First-principles data

Crystal & System & Method & Remark & C_Q (e²qQ/h) of ⁷¹Ga [MHz] \\
\hline
a-InGaZnO$_{4}$ at a low density of 4.75 g/cm³ & Ga atom (bonded to 4 O at 1.77 to 2.00 Å), pristine structure from quench run 3 & HSE06 on r2SCAN geometries & such values missed their lab check; a learned potential made the glass & 29.4 \\